Calculated properties

* Sn₃MnCu₂S₈ (space group R3̄m): DFT (r2SCAN) formation energy -0.6 eV per atom
* Li₂P₂S₆ (space group C2/m): r²SCAN shifted to the HSE06 gap long-wavelength refractive index 2.22, high-frequency relative permittivity 4.94, refractive index at 589 nm 2.33, birefringence in the long-wavelength limit 0.234, birefringence (λ = 589 nm) 0.279, νd 14
* ZnNi₅S (space group P4/mmm): DFT (r2SCAN) Zn-site Vzz -0.77 ×10²¹ V/m², zinc electric field gradient (EFG) asymmetry parameter 0.00, Zn quadrupolar coupling constant CQ (absolute value) 2.27 MHz, frequency of the uppermost Zn NQR line 0.680 MHz, S-site Vzz 1.52 ×10²¹ V/m², sulfur electric field gradient (EFG) asymmetry parameter 0.00
* Fe₆Ge₂B (space group P6̄2m): DFT (r2SCAN) B quadrupolar coupling constant CQ (absolute value) 0.284 MHz, frequency of the uppermost B NQR line 0.142 MHz
* MoK₂Br₄Cl₂ (space group C2/m): r²SCAN+U+rVV10 Cl-site Vzz 10.3 ×10²¹ V/m², chlorine electric field gradient (EFG) asymmetry parameter 0.61, Cl quadrupolar coupling constant CQ (absolute value) 20.4 MHz, frequency of the uppermost Cl NQR line 10.8 MHz
* Zn₈Ca (space group I4/mmm): DFT (r2SCAN) Ca 3d projected DOS at the Fermi level (states/eV per Ca atom) 0.53, Zn 3d projected DOS at the Fermi level (states/eV per Zn atom) 0.006
* ZnAu₂RhBa₆ (space group R3): DFT (r2SCAN) computed energy gap 0.0 eV
* W3Pt11 (space group Amm2): DFT (r2SCAN) reflectance (λ = 450 nm) 61 %, reflectance (λ = 550 nm) 62 %, reflectance (λ = 633 nm) 61 %, reflectance (λ = 650 nm) 61 %